* Hf6FeCo [Amm2]: DFT (r2SCAN) calculated band gap 0.00 eV
* La2Cu2GeSi [P-6m2]: DFT (r2SCAN) electrons per atom (filled shells, La 5d) 2.0, band centre from the Fermi level (filled shells, La 5d) -2.51 eV, electrons per atom (filled shells, La 4f) 0.2, band centre from the Fermi level (filled shells, La 4f) -1.71 eV, electrons per atom (filled shells, Cu 3d) 9.7, band centre from the Fermi level (filled shells, Cu 3d) -3.33 eV
* Ti4AgN2 [Cmcm]: DFT (r2SCAN) plasma frequency 2.73 eV, rms Fermi velocity 2.91 ×10⁵ m/s, resistivity times mean free path 20.3 ×10⁻¹⁶ Ω m², lowest plasma frequency 2.28 eV, highest plasma frequency 3.33 eV, resistivity times mean free path along best axis 14.4 ×10⁻¹⁶ Ω m²
* CaLaAl [R-3m]: DFT (r2SCAN) reflectance (450 nm) 57 %, reflectance (550 nm) 62 %, reflectance (633 nm) 60 %, reflectance (650 nm) 60 %
* Cu2MgSiTeSe3 [Cm]: r²SCAN shifted to the HSE06 gap refractive index at 589 nm (along b) 2.89, refractive index at 589 nm (along a) 2.99, refractive index at 589 nm (perpendicular to the ab plane) 3.18
* C10H20O3S2 [P-1]: r²SCAN+rVV10 mean electron mass 5.70 electron masses
* ZrCo4Pt [F-43m]: DFT (r2SCAN) sizes of spin moments (with spin-orbit coupling, Zr) 0.34 μB, sizes of spin moments (with spin-orbit coupling, Co) 1.87 μB, sizes of spin moments (with spin-orbit coupling, Pt) 0.23 μB, net spin moment (with spin-orbit coupling) 6.71 μB per formula unit
* Sr2NiGa3Ge4 [P-4m2]: DFT (r2SCAN) interband ε2 (3 eV) 17, interband ε2 (5 eV) 7.8
* Ti2Fe2CoPtAl2 [P-4m2]: DFT (r2SCAN) volume 13.0 Å³ per atom
* Sr3Ta4O12 [Im-3]: DFT (r2SCAN) mean Bader basin volume (Sr) 15.9 Å³, mean Bader basin volume (Ta) 9.4 Å³, mean Bader basin volume (O) 13.8 Å³
* K2CrU2Se6 [C2/m]: r²SCAN+rVV10 magnetisation 0.28 T
* Sr3Pd3Sn [Cmcm]: DFT (r2SCAN) width of hyperbolic range 0.00 eV, mean interband ε2 from 800 to 2500 nm 34
* Ba3Zn2Ga4 [C2/m]: DFT (r2SCAN) elastic constant (C44) 26.6 GPa, elastic constant (C55) 14.4 GPa, elastic constant (C66) 20.9 GPa, elastic constant (C15) -4.2 GPa, elastic constant (C25) -1.7 GPa, elastic constant (C35) 4.7 GPa
* La6SiN4 [Cmcm]: DFT (r2SCAN) (remark: metallic, and in good metals electrons carry most of the heat) bulk over shear modulus 2.02, longitudinal sound speed 4.74 km/s, transverse sound speed 2.59 km/s, mean sound speed 2.89 km/s, Debye temperature 309 K, minimum lattice thermal conductivity 0.71 W/(m K)
* CsKBr2F2 [I4mm]: r²SCAN + spin-orbit coupling r2SCAN gap with the coupling 2.47 eV
* CsCdAmTe3 [Cmcm]: hybrid DFT (HSE06) calculated band gap 0.34 eV
* HfCo4Pd [F-43m]: DFT (r2SCAN) magnetisation 0.95 T, spin polarisation at Fermi level -64 %
* ErBO3 [C2/c]: r²SCAN shifted to the HSE06 gap (remark: 4f levels left out) onset of direct absorption at 1 per μm 7.64 eV, calculated onset above band gap 0.20 eV, onset of direct absorption at 10 per μm 7.99 eV, direct absorption at 589 nm 0.00 per μm, efficiency of an ideal solar cell 0.5 μm thick by direct absorption 0.0 %
* Ba4Ir3O10 [P2_1/c]: DFT (r2SCAN) shear modulus 42.2 GPa, Young's modulus 112 GPa, Poisson ratio 0.33, density 8.38 g/cm³, hydrostatic bulk modulus 110 GPa, universal anisotropy index 0.08
* C4H9Cl3Sn [P21/m]: r²SCAN+rVV10 electron density of states mass 2.3 m_e, effective density of conduction states at 300 K 8.9e+19 per cm³, distance to the next conduction band 0.15 eV, hole mass 2.2 m_e, hole density of states mass 7.4 m_e, effective density of valence states at 300 K 5.1e+20 per cm³
* Cs3KIn2Cl6 [C2/m]: r²SCAN+rVV10 distance to the next valence band 0.14 eV
* TaNbW2S8 [Pmm2]: r²SCAN+rVV10 nearest neighbours (W–S) 2.41 Å, nearest neighbours (Ta–S) 2.44 Å, nearest neighbours (Nb–S) 2.45 Å
* Y3Mg3Zn8 [Immm]: DFT (r2SCAN) mean Bader charge (Y) 1.60 e, mean Bader charge (Mg) 1.10 e, mean Bader charge (Zn) -1.01 e
* AgHg2AlSe4 [I-42m]: r²SCAN+rVV10 shear modulus 14.2 GPa, Young's modulus 39.2 GPa, Poisson ratio 0.38, density 6.66 g/cm³, hydrostatic bulk modulus 56.4 GPa, universal anisotropy index 1.1
* ScTaNbO6 [P4_2nm]: DFT (r2SCAN) cohesive energy with spin-orbit coupling 7.07 eV/atom
* MnGeAsO [P4/nmm]: r²SCAN+rVV10 nearest neighbours (Ge–O) 2.08 Å, nearest neighbours (Mn–As) 2.45 Å
* AuIn4S3 [Pmmn]: r²SCAN+rVV10 plasma frequency 2.47 eV, rms Fermi velocity 5.23 ×10⁵ m/s, resistivity times mean free path 44.1 ×10⁻¹⁶ Ω m², lowest plasma frequency 1.01 eV, highest plasma frequency 3.28 eV, resistivity times mean free path along best axis 24.1 ×10⁻¹⁶ Ω m²
* Rb3GdI6 [C2]: r²SCAN+rVV10 magnetisation 0.16 T
* SrRu(PO4)2 [C2/m]: DFT (r2SCAN) electron mass (along a) 4.6 m_e, electron mass (along b) 10 m_e
* CsNpI6 [R-3m]: r²SCAN+U field gradient Vzz (Cs) 1.71 ×10²¹ V/m², field gradient's asymmetry (Cs) 0.37, quadrupole coupling size (Cs) 0.141 MHz, highest NQR line (Cs) 0.030 MHz, field gradient Vzz (I) -20.1 ×10²¹ V/m², field gradient's asymmetry (I) 0.53
* La2NiGa3 [Fmmm]: DFT (r2SCAN) interband ε2 (0.5 eV) 78, interband ε2 (0.75 eV) 51, interband ε2 (1 eV) 31, interband ε2 (1.25 eV) 22, interband ε2 (1.5 eV) 13, interband ε2 (2 eV) 11
* AuRu(SO4)2 [P-1]: DFT (r2SCAN) electrons per atom (filled shells, Au 5d) 9.6, band centre from the valence band top (filled shells, Au 5d) -1.77 eV, electrons per atom (filled shells, Ru 4d) 6.2, band centre from the valence band top (filled shells, Ru 4d) -2.30 eV, electrons per atom (filled shells, S 3p) 1.2, band centre from the valence band top (filled shells, S 3p) -8.46 eV